tetragonal FeV5W4 (P4/mmm) / r²SCAN / universal anisotropy index 0.54